Simulation summary

| Formula | Space group | Case | Method | Remark | Result |
|---|---|---|---|---|---|
| monoclinic ZrO2 | P21/c | Tc on Zr's site, charge 0, spin 3/2, about C1 symmetry, nucleus: O with 1 Tc at 1.97 Å and 2 Zr at 2.09 to 2.11 Å, 1.97 Å from the atom with the most spin | HSE | - | ¹⁷O Fermi contact term -1.19 MHz; anisotropic ¹⁷O hyperfine coupling constant b (A∥ = a + 2b) 2.96 MHz; oxygen-17 quadrupole coupling constant (QCC) -3.13 MHz; asymmetry parameter of the electric-field-gradient (EFG) tensor 0.54; Voronoi spin population of the atom 0.073 electrons; l = 1 component of the spin population in the atom's PAW sphere 0.035 electrons |
| theta-aluminum(III) oxide | - | defect pair of a N-for-O substitution and an Al vacancy defect, charge +1, spin 1/2, on the Al site with 4 O at a mean 1.77 Å and the O site with 3 Al at a mean 1.83 Å, about C1 symmetry, nucleus: O with 3 Al at 1.76 to 1.89 Å, 2.48 Å from the atom with the most spin | r2SCAN on HSE06 geometries | in a test radical the isotropic part was over 25% off the all-electron value | ¹⁷O Fermi contact term -5.30 MHz; anisotropic ¹⁷O hyperfine coupling constant b (A∥ = a + 2b) -2.09 MHz |
| ferroelectric orthorhombic hafnium(IV) oxide | - | defect pair of a F-for-O substitution and a Si-for-Hf substitution, charge 0, spin 1/2, on the O site with 3 Hf at a mean 2.10 Å, about C1 symmetry, nucleus: O with 1 Si at 1.72 Å and 3 Hf at 2.27 to 2.33 Å, 1.72 Å from the atom with the most spin | DD-PBE0 on HSE06 geometries | this charge is never the stable one; the electron may be partly the host's own | ¹⁷O Fermi contact term -58.0 MHz; anisotropic ¹⁷O hyperfine coupling constant b (A∥ = a + 2b) -8.08 MHz; oxygen-17 quadrupole coupling constant (QCC) -2.95 MHz; Voronoi spin population of the atom 0.053 electrons |